Calculated properties

the gas-phase dissociation ZrCl3(NSi2H6) → ZrCl3 + NSi2H6 | r2SCAN-D4//ωB97X-D3(BJ) (remark: not checked against measurements) | bond dissociation energy at 0 K: 4.44 eV
amorphous indium-zinc oxide (1:1 In:Zn), O atom (bonded to 2 In and 2 Zn; to 2 In and 3 Zn without the defect; 3.43 Å from the defect) at interstitial H (charge +1; as a hydroxyl; nearest metals Zn at 2.4 Å, Zn at 2.6 Å, In at 2.6 Å, In at 2.8 Å and In at 3.0 Å) | DFT-r2SCAN (remark: such values missed their lab check; a learned potential made the glass) | quadrupole coupling C_Q of ¹⁷O: -3.40 MHz | field-gradient asymmetry η: 0.71
sphalerite-type AlN with Ca and Ti occupying 12.5% and 12.5% of the cation sublattice, respectively, unstressed, disorder represented by a single Al36Ca6Ti6N48 quasirandom cell | r2SCAN+rVV10 | mean Bader charge of Al: 2.48 e | mean Bader charge of Ti: 2.01 e | mean Bader charge of Ca: 1.42 e | mean Bader charge of N: -2.29 e
O-vacancy defect in an a-Ga-Zn-O film composition of Ga:Zn = 5:1 (atomic), average of all samples | HSE06 (relaxed in HSE06) (remark: a learned potential made the glass; not checked against measurements; the RPA puts such levels lower in energy) | transition level below conduction band (+2/0, between each charge's most stable site): 0.38 eV